r²SCAN+U gives Fe<sub>12</sub>VO<sub>4</sub>(PO<sub>4</sub>)<sub>7</sub> in P1 an enthalpy of formation of -2.1 eV/atom.

r²SCAN+U+rVV10 predicts that the (1 1 0) facet of CuSeO<sub>4</sub> in Pnma has an E<sub>surf</sub> of 0.7 J m-2.

r²SCAN+U gives CrTiTaO<sub>6</sub> in Cmm2 a calculated bandgap of 1.6 eV.

r2SCAN meta-GGA gives Y<sub>3</sub>Pd in Pnma an enthalpy of formation of -0.5 eV/atom.

r2SCAN meta-GGA predicts that Rb<sub>5</sub>Ti<sub>12</sub>N<sub>18</sub> in P2/m has a bulk modulus K of 142 GPa.

r2SCAN meta-GGA gives an interstitial helium atom in CsTh<sub>2</sub>Ni<sub>6</sub>Si<sub>6</sub> in I4/mmm a change in total cell magnetisation on addition of one helium atom of 0.00 μ_B.

HSEsol gives MgF<sub>2</sub> in P-31m a net spin moment of 0.0 μB per atom.

HSE06 hybrid DFT predicts that RbCu<sub>10</sub>MnSb<sub>4</sub>S<sub>12</sub>Cl in Fmm2 has a largest site-resolved magnetic moment of 4.22 μ_B and a μ<sub>0M</sub> of 0.09 T.

r²SCAN+rVV10 predicts that Rh<sub>2</sub>SbTe in P-6m2 has a volume per atom of 19 Å³ per atom.

r2SCAN meta-GGA predicts that the (1 1 0) facet of KAuO in I4/mmm has a VBM depth below vacuum of 3.6 eV.

the study of adsorption in BEEF-vdW (on RPBE's structures) gives the (0001) facet of Mg<sub>6</sub>Zr<sub>2</sub>C in R-3m a σ<sub>BEEF</sub>-vdW(ΔE<sub>ads</sub>(H)) of 0.18 eV, a σ<sub>BEEF</sub>-vdW(ΔE<sub>ads</sub>(N)) of 0.70 eV and a BEEF-vdW error estimate for the adsorption energy of hydrogen relative to that of nitrogen of 0.54 eV.

HSE06 hybrid DFT predicts that Ag<sub>3</sub>PbZn<sub>4</sub>In(AsO<sub>4</sub>)<sub>6</sub> in C2 has a calculated bandgap of 1.3 eV.